Simulation summary

| crystal | case | method | remark | defect level (+3/+2) measured from the valence band edge of monoclinic HfO<sub>2</sub> [eV] |
|---|---|---|---|---|
| an O vacancy with added H near the interface of monoclinic HfO2(001) on amorphous SiO2 | 2.5 Å into the monoclinic HfO2 from interface 1 | HSE06 | one site in one model; a metastable level; the passivant doesn't stay bonded at the defect; its depth differs with its charge; this method missed its lab check | 3.29 |